First-principles data

Formula & Symmetry & Case & Method & Remark & Principal ⁶⁹Ga hyperfine value (smallest in size) [MHz] & Principal ⁶⁹Ga hyperfine value (middle in size) [MHz] & Principal ⁶⁹Ga hyperfine value (largest in size) [MHz] \\
\hline
zinc-blende gallium phosphide & F$\bar{4}$3m & defect pair of a phosphorus vacancy and a magnesium-on-gallium substitution, charge +1, spin 1/2, about C3v symmetry, nucleus: Ga with 3 P at 2.32 Å, with the most spin, mean of 3 alike & hybrid DFT (HSE06) & this charge is never the stable one; the isotropic part lacks core polarization & 24.4 & 24.5 & 115 \\
wurtzite GaN & P63mc & Ru on Ga's site, charge -1, spin 2, about Cs symmetry, nucleus: Ga with 4 N at 1.95 Å, 5.22 Å from the atom with the most spin & hybrid DFT (HSE06) & the ground state is unsure; the isotropic part lacks core polarization & 4.55 & 4.56 & 5.70 \\